Simulation summary

KCoIO6 (C2221) / r2SCAN+U / E_f: -0.92 eV atom⁻¹